Relaxed structures from a DFT study of Si on Al's site in Al7BN8 (Cm)

They can include metastable forms and reference structures, such as a clean host or a free molecule. Learned potentials proposed many of the starting structures, and made any amorphous part.

A periodic cell (Al41B6N48Si, charge -3), relaxed in r2SCAN with forces of up to 0.26 eV/Å left:
96
Lattice="9.7657 0 0.0055 4.8829 -9.1373 0.0027 -0.0177 0 -10.5579" pbc="T T T"
Al 4.901 -9.118 -10.543
Al 9.86 -9.125 -10.512
N 7.986 -3.116 -10.49
Al 4.883 -3.049 -10.549
Al 9.86 -3.034 -10.518
N 7.957 -8.956 -10.418
N 10.402 -7.595 -9.651
Al 12.27 -7.586 -9.705
Al 2.501 -4.589 -9.708
N 10.375 -4.589 -9.654
N 5.605 -7.605 -9.626
Al 7.417 -4.706 -9.56
N 5.508 -4.548 -9.635
Al 7.368 -1.596 -9.608
N 5.475 -1.539 -9.618
N 10.368 -1.483 -9.605
Al 2.485 -1.426 -9.583
Si 7.429 -7.389 -9.5
Al 9.783 -7.619 -7.887
N 12.833 -7.512 -7.882
N 3.043 -4.692 -7.876
Al 4.969 -4.585 -7.858
Al 9.801 -4.567 -7.87
Al 4.987 -7.607 -7.843
N 7.91 -1.609 -7.768
N 3.035 -1.465 -7.757
Al 4.948 -1.515 -7.83
Al 9.818 -1.549 -7.826
N 7.87 -7.968 -7.721
N 7.91 -4.286 -7.713
Al 7.421 -6.103 -7.164
N 10.572 -6.101 -7.067
B 12.242 -6.096 -7.09
N 10.423 -9.12 -6.992
Al 12.27 -9.088 -6.961
N 5.558 -6.093 -6.986
Al 2.508 -3.113 -6.952
N 10.431 -3.066 -6.982
N 5.693 -3.028 -6.992
B 7.362 -3.008 -6.961
B 2.465 -0.099 -6.953
N 0.801 -0.042 -6.991
N 12.733 -6.098 -5.627
N 8.036 -6.105 -5.35
N 7.885 -3.003 -5.365
N 2.999 -0.059 -5.367
Al 9.788 -9.131 -5.257
Al 4.84 -6.094 -5.25
Al 9.924 -6.096 -5.284
Al 9.79 -3.059 -5.251
N 12.89 -9.09 -5.215
N 3.129 -3.102 -5.206
Al 5.005 -3.045 -5.24
Al 0.114 -0.012 -5.242
N 5.522 -7.612 -4.379
Al 7.395 -7.592 -4.423
N 10.412 -7.629 -4.362
N 5.529 -4.58 -4.379
Al 7.401 -4.61 -4.421
N 10.414 -4.563 -4.359
Al 12.337 -7.491 -4.279
Al 2.576 -4.702 -4.273
Al 2.505 -1.588 -4.315
N 10.383 -1.553 -4.322
N 5.498 -1.497 -4.33
Al 7.385 -1.464 -4.326
Al 4.866 -7.565 -2.62
Al 9.886 -7.607 -2.586
N 7.955 -7.488 -2.594
N 7.956 -4.698 -2.585
Al 4.87 -4.611 -2.619
Al 9.886 -4.571 -2.58
N 3.033 -1.552 -2.458
Al 4.946 -1.55 -2.547
N 7.918 -1.47 -2.48
Al 9.828 -1.484 -2.543
N 12.755 -7.961 -2.41
N 2.991 -4.211 -2.4
Al 12.359 -6.089 -1.901
N 5.736 -6.092 -1.77
B 7.374 -6.101 -1.825
N 5.541 -9.082 -1.711
Al 7.382 -9.033 -1.669
N 10.474 -6.091 -1.725
N 5.537 -3.087 -1.719
Al 7.382 -3.122 -1.686
B 2.462 -2.956 -1.668
N 10.565 -2.997 -1.699
B 7.354 -0.076 -1.673
N 5.679 -0.037 -1.696
N 7.87 -6.127 -0.336
N 12.941 -6.092 -0.054
N 2.993 -2.955 -0.064
N 7.896 -0.056 -0.067
Al 5.057 -6.075 -0.015
Al 9.769 -6.101 -0.015

A periodic cell (Al41B6N48Si, charge -2, atomic moments summing to 0.4 μB), relaxed in r2SCAN with forces of up to 0.22 eV/Å left:
96
Lattice="9.7657 0 0.0055 4.8829 -9.1373 0.0027 -0.0177 0 -10.5579" pbc="T T T"
Al 4.883 -3.047 -10.553
Al 4.903 -9.115 -10.547
Al 9.869 -9.117 -10.519
N 7.993 -3.107 -10.504
Al 9.868 -3.036 -10.525
N 7.964 -8.961 -10.431
Al 12.264 -7.582 -9.679
Al 2.494 -4.59 -9.682
N 5.601 -7.604 -9.631
N 10.399 -7.592 -9.648
Al 7.413 -4.692 -9.571
N 10.372 -4.587 -9.65
N 5.502 -4.546 -9.641
Al 7.371 -1.586 -9.627
N 5.476 -1.535 -9.634
N 10.37 -1.482 -9.62
Al 2.487 -1.431 -9.601
Si 7.427 -7.397 -9.512
Al 9.778 -7.613 -7.887
N 12.828 -7.501 -7.853
Al 4.968 -4.579 -7.863
Al 9.794 -4.566 -7.869
Al 4.985 -7.611 -7.848
N 3.039 -4.698 -7.845
N 7.905 -1.607 -7.785
N 3.033 -1.463 -7.774
Al 4.945 -1.51 -7.846
Al 9.814 -1.546 -7.841
N 7.863 -7.965 -7.732
N 7.902 -4.284 -7.722
Al 7.422 -6.101 -7.175
N 10.582 -6.096 -7.05
B 12.231 -6.091 -7.06
N 10.416 -9.118 -6.998
Al 12.262 -9.1 -6.976
N 5.559 -6.091 -7.004
Al 2.497 -3.096 -6.966
N 10.422 -3.059 -6.987
N 5.686 -3.024 -7.002
B 7.351 -3.007 -6.978
B 2.456 -0.095 -6.969
N 0.798 -0.041 -6.999
N 12.744 -6.095 -5.539
N 8.024 -6.101 -5.353
N 7.872 -3.003 -5.372
N 2.988 -0.054 -5.374
Al 9.772 -9.133 -5.27
Al 4.868 -6.091 -5.284
Al 9.904 -6.093 -5.285
Al 9.773 -3.051 -5.262
Al 5.001 -3.04 -5.253
Al 0.11 -0.011 -5.254
N 12.883 -9.107 -5.231
N 3.123 -3.079 -5.222
N 5.504 -7.602 -4.383
Al 7.384 -7.59 -4.437
N 10.397 -7.63 -4.365
N 5.509 -4.584 -4.382
Al 7.389 -4.605 -4.434
N 10.4 -4.556 -4.363
Al 12.298 -7.559 -4.326
Al 2.537 -4.629 -4.319
Al 2.496 -1.574 -4.326
N 5.491 -1.495 -4.339
Al 7.377 -1.472 -4.339
N 10.376 -1.549 -4.331
Al 4.908 -7.594 -2.613
Al 9.862 -7.599 -2.589
N 7.938 -7.489 -2.605
N 7.939 -4.693 -2.596
Al 4.914 -4.578 -2.611
Al 9.862 -4.573 -2.585
Al 4.951 -1.537 -2.556
Al 9.832 -1.492 -2.553
N 12.777 -7.871 -2.457
N 3.035 -1.579 -2.467
N 7.918 -1.436 -2.491
N 3.016 -4.295 -2.449
N 5.709 -6.09 -1.783
B 7.361 -6.101 -1.831
Al 12.318 -6.085 -1.809
N 5.548 -9.098 -1.715
Al 7.388 -9.047 -1.672
N 10.453 -6.087 -1.719
N 5.544 -3.067 -1.722
Al 7.388 -3.101 -1.692
B 2.463 -2.987 -1.685
N 10.576 -3.014 -1.716
N 5.689 -0.014 -1.714
B 7.356 -0.04 -1.691
N 7.85 -6.123 -0.344
N 2.992 -2.977 -0.089
N 7.895 -0.029 -0.091
Al 5.054 -6.074 -0.013
Al 9.748 -6.098 0.001
N 12.934 -6.09 -0.024
